With r2SCAN+rVV10, we obtain for CF₄/fluorinated rutile-TiO₂(110) (F_t 5.2 nm⁻², F_br 5.2 nm⁻²) (not dissociated, surface concentration 0.87E14 cm-2) (remark: the surface is metastable, as it has a lower form) a min. nonbonded d(F···Ti), F in adsorbate, Ti in surface of 3.66 Å and a maximum change in C–F bond length upon adsorption of -0.003 Å.